Simulation summary

chalcopyrite AgInSe2 in I-42d, W substituting for In, 1 in 8 | GGA-PBEsol (remark: doubtful) | total spin magnetic moment of the cell 1.074 Bohr magnetons | maximum atom-resolved spin moment 0.588 Bohr magnetons
hexagonal Mn3Al10 in P6_3/mmc, no. 194 | r²SCAN | total spin magnetic moment of the cell 10.62 Bohr magnetons | maximum atom-resolved spin moment 2.086 Bohr magnetons